Calculated properties

* Cl:Si(001)-2×1, band of the symmetric Si-Cl stretch of Cl bonded to Si (mixed with the motion of the slab's own bonds; Si-Si stretch of Si bonded to three Cl and Si; one mode per cell) at the reacting site after the step SiCl2(g) + Cl* → SiCl3* (at a surface Si atom), 2.4 nm² cell: rev-vdW-DF2 (remark: not checked against measurements; the product may have lower forms; less sure, as it couples to atoms that were held) IR intensity per cell with the field normal to the surface 2.9 km/mol